{"compound": "rhombohedral perovskite AlLaO₃", "system": "Pb_{Al}, 25% Pb", "method": "AM05", "remark": "doubtful", "total spin moment per cell [μB]": 0.448, "highest spin magnetic moment among all atomic sites [μB]": 0.078}
{"compound": "rocksaline MgMoN₂", "system": "Na_{Mo}, 1 in 8", "method": "r²SCAN+D3(BJ)", "remark": "doubtful: the moment doesn't fit the electron count, so bands are partly filled on this k-mesh", "total spin moment per cell [μB]": 1.323, "highest spin magnetic moment among all atomic sites [μB]": 0.230}
{"compound": "wurtzite-derived BeN₂Si", "system": "Ir_{Be}, 1 in 8", "method": "r²SCAN+rVV10", "total spin moment per cell [μB]": 3, "highest spin magnetic moment among all atomic sites [μB]": 1.366}
{"compound": "Ba₂O₃Zn", "space_group": "C2/c, no. 15", "system": "C_{O} (site 1 of 4), 1 in 12", "method": "r2SCAN", "total spin moment per cell [μB]": 2, "highest spin magnetic moment among all atomic sites [μB]": 1.038}
{"compound": "BaPd₂S₄", "space_group": "P2₁/m, no. 11", "system": "Sb_{S} (next to 1 S), 1 in 16", "method": "vdW-DF2", "total spin moment per cell [μB]": 1, "highest spin magnetic moment among all atomic sites [μB]": 0.503}
{"compound": "Ag₃NO₃Se", "space_group": "R3c, no. 161", "system": "P_{Se}, 1 in 4", "method": "PBEsol", "total spin moment per cell [μB]": 0.981, "highest spin magnetic moment among all atomic sites [μB]": 0.155}
{"compound": "Lu₃O₆Sc", "space_group": "R3̄, no. 148", "system": "Cd_{Sc} (site 1 of 2), 1 in 4", "method": "PBEsol", "total spin moment per cell [μB]": 1, "highest spin magnetic moment among all atomic sites [μB]": 0.088}
{"compound": "HgNO3I", "space_group": "Pnma", "system": "neutral Cu interstitial, 48-atom cell", "method": "EV93", "total spin moment per cell [μB]": 1.011, "highest spin magnetic moment among all atomic sites [μB]": 0.277}
{"compound": "AsCuO₄", "space_group": "I4̄, no. 82", "system": "Hᵢ×, 24-atom cell", "method": "PBEsol", "total spin moment per cell [μB]": 1, "highest spin magnetic moment among all atomic sites [μB]": 0.492}
{"compound": "ordered Hf₀.₅Ti₀.₅SiO₄", "space_group": "Cm, no. 8", "system": "V_{O}× (site 3 of 8), 36-atom cell", "method": "r2SCAN", "total spin moment per cell [μB]": 2}
{"compound": "Cd₂HgS₆Zn₃", "space_group": "P3m1, no. 156", "system": "Cu_{Zn} (site 1 of 3), 1 in 12", "method": "SOGGA", "remark": "doubtful: the moment doesn't fit the electron count, so bands are partly filled on this k-mesh", "total spin moment per cell [μB]": 0.555, "highest spin magnetic moment among all atomic sites [μB]": 0.193}
{"compound": "chalcopyrite ZnSiP2", "space_group": "I-42d", "system": "Ni substituting for Zn, 1 in 8", "method": "WC", "remark": "doubtful: the moment doesn't fit the electron count, so bands are partly filled on this k-mesh", "total spin moment per cell [μB]": 1.333, "highest spin magnetic moment among all atomic sites [μB]": 0.578}